Computed values

| Formula | Space group | Theory | Result |
|---|---|---|---|
| Fe6CoSi | P4/mmm | r2SCAN meta-GGA | interband ε2 (3 eV) 15; interband ε2 (5 eV) 6.6 |
| La2RhGe | Amm2, No. 38 | r2SCAN meta-GGA | interband ε2 (3 eV) 13; interband ε2 (5 eV) 8.4 |
| TiCoRuGa | F-43m, No. 216 | r2SCAN meta-GGA | interband ε2 (0.5 eV) 16; interband ε2 (0.75 eV) 15; interband ε2 (1 eV) 27; interband ε2 (1.25 eV) 30; interband ε2 (1.5 eV) 30; interband ε2 (2 eV) 24 |
| Mn2Ru | Fd-3m, No. 227 | r2SCAN meta-GGA | interband ε2 (0.5 eV) 95; interband ε2 (0.75 eV) 56; interband ε2 (1 eV) 45; interband ε2 (1.25 eV) 40; interband ε2 (1.5 eV) 34; interband ε2 (2 eV) 34 |
| TiNiAl | P-62m, No. 189 | r2SCAN meta-GGA | interband ε2 (3 eV) 18; interband ε2 (5 eV) 7.8 |
| Y6PtAs2Te3 | C2/m | r2SCAN+rVV10 | interband ε2 (0.5 eV) 38; interband ε2 (0.75 eV) 20; interband ε2 (1 eV) 12; interband ε2 (1.25 eV) 7.7; interband ε2 (1.5 eV) 4.8; interband ε2 (2 eV) 4.4 |
| FePd2Ag | P4/mmm, No. 123 | r2SCAN meta-GGA | interband ε2 (3 eV) 13; interband ε2 (5 eV) 4.2 |
| ScHfZr2P4 | P2/m, No. 10 | r2SCAN meta-GGA | interband ε2 (3 eV) 10; interband ε2 (5 eV) 9.7 |
| GdRh4Cd | F-43m, No. 216 | r2SCAN meta-GGA | interband ε2 (3 eV) 12; interband ε2 (5 eV) 7.9 |
| Sc4Pt2In5 | P2/m, No. 10 | r2SCAN meta-GGA | interband ε2 (0.5 eV) 74; interband ε2 (0.75 eV) 47; interband ε2 (1 eV) 37; interband ε2 (1.25 eV) 31; interband ε2 (1.5 eV) 26; interband ε2 (2 eV) 17 |
| YZr2Co3 | P4/mmm, No. 123 | r2SCAN meta-GGA | interband ε2 (0.5 eV) 41; interband ε2 (0.75 eV) 24; interband ε2 (1 eV) 15; interband ε2 (1.25 eV) 12; interband ε2 (1.5 eV) 12; interband ε2 (2 eV) 18 |
| HfRhAl | P-62m, No. 189 | r2SCAN meta-GGA | interband ε2 (0.5 eV) 71; interband ε2 (0.75 eV) 27; interband ε2 (1 eV) 23; interband ε2 (1.25 eV) 18; interband ε2 (1.5 eV) 15; interband ε2 (2 eV) 22 |
| BaLaNi2P2 | P-3m1, No. 164 | r2SCAN meta-GGA | interband ε2 (0.5 eV) 30; interband ε2 (0.75 eV) 24; interband ε2 (1 eV) 13; interband ε2 (1.25 eV) 15; interband ε2 (1.5 eV) 14; interband ε2 (2 eV) 8.7 |
| Ta6NbPt | Amm2, No. 38 | r2SCAN meta-GGA | interband ε2 (0.5 eV) 106; interband ε2 (0.75 eV) 86; interband ε2 (1 eV) 74; interband ε2 (1.25 eV) 49; interband ε2 (1.5 eV) 37; interband ε2 (2 eV) 24 |
| La3Zn4Ga4 | Immm, No. 71 | r2SCAN meta-GGA | interband ε2 (3 eV) 13; interband ε2 (5 eV) 8.6 |
| Cu6SnGe | P-6m2, No. 187 | r2SCAN meta-GGA | interband ε2 (0.5 eV) 88; interband ε2 (0.75 eV) 40; interband ε2 (1 eV) 16; interband ε2 (1.25 eV) 8.7; interband ε2 (1.5 eV) 13; interband ε2 (2 eV) 26 |